Co5Si (P4/mmm), (101) surface, 5.0 Å film; hybrid DFT (HSE06); theoretical bandgap: 0.0 eV
HfTi₄MoN₆ (C2/m, monoclinic), (100) surface plane, thickness t = 13.6 Å; HSE03; theoretical bandgap: 0.0 eV
ordered Li₂BeSn₀.₅Ge₀.₅ (P-4m2, tetragonal); DFT (r2SCAN); theoretical bandgap: 0.3 eV
Be₄B (P4/nmm, tetragonal), (100) surface plane, thickness t = 10.0 Å; hybrid DFT (HSE06); theoretical bandgap: 0.0 eV